Calculated properties

STF-type SiO2 (380 K, 1 bar), Cl2 diluted to 5% in N2 by VASP (rev-vdW-DF2) => selectivity S 72.7
STF-type SiGeO4 at 320 K and 2 bar, 5% Cl2 in N2 by VASP (rev-vdW-DF2) => selectivity S 137
AlPO4 cancrinite framework at a temperature of 293 K and a pressure of 1.8 bar, CF4 diluted to 10% in N2 by VASP (PBE-D3) => selectivity S 6.82
GeO2 in the laumontite (LAU) framework at 1 bar and 220 K, Kr/Ar mixture, 10% Kr by VASP (PBE-TS) => selectivity S 14.2
GaPO4 in the laumontite (LAU) framework at 3 bar and 380 K, Cl2 diluted to 5% in N2 by VASP (PBE-TS) => selectivity S 258